{"compound": "a bilayer of WSiGeN4 (N-Ge-N-W-N-Si-N from the bottom) on WSiGeN4 (N-Si-N-W-N-Ge-N from the bottom) in AbBcBbA AbBcBbA stacking", "system": "sites lettered from the bottom, anions in capitals", "method": "r2SCAN+rVV10", "remark": "not checked against measurements", "energy relative to AbBcBbA BcCaCcB stacking [meV per unit cell]": 74.67, "interlayer spacing between the facing atomic planes [Å]": 3.391}
{"compound": "parallel bilayer of MoSi2N4 in AbBcBbA AbBcBbA stacking", "system": "at -4% biaxial strain, sites lettered from the bottom, anions in capitals", "method": "r2SCAN+rVV10", "remark": "not checked against measurements", "energy relative to AbBcBbA BcCaCcB stacking [meV per unit cell]": 50.63, "interlayer spacing between the facing atomic planes [Å]": 3.392}